Crystal	System	Functional	Remark	Binding energy (positive if bound) relative to interstitial H 4.8 Å into the Al0.25Ga0.75N (Fermi level at mid-gap of Al0.25Ga0.75N) [eV]	Binding energy (positive if bound) relative to interstitial H 4.8 Å into the Al0.25Ga0.75N (Fermi level at the CBM of Al0.25Ga0.75N) [eV]
Ga dangling bond (backed by three N) with added H near the interface of SiO2 on the polar faces of Al0.25Ga0.75N	0.5 Å into the Al0.25Ga0.75N from interface 1, the metal face, (0001), of Al0.25Ga0.75N against SiO2	r²SCAN	one site in one model; a lower structure may be missing; not checked against measurements	1.00	2.34